Si substituting for Co at the coincidence interface of B20 CoSi(001) with Ta-terminated WC-type TaN(0001), most stable site, one antisite atom per 1.54 nm², matched at 8:21 surface cells, rotated by 0°, TaN strained by -0.5% and -1.5% | r²SCAN (remark: an idealized interface, with no sites tried inside the TaN; the host has moments that may be an artifact; the interface was relaxed in a higher electronic state) | nearest-neighbor Si-Si separation around the Si antisite: 2.27 Å | shortest Si-Co bond length at the antisite atom: 2.32 Å | shortest Si-Ta bond length at the antisite atom: 2.50 Å | Bader atomic charge, Si antisite atom: -0.22 e | site volume of the Si antisite atom by Voronoi analysis: 12.3 Å^3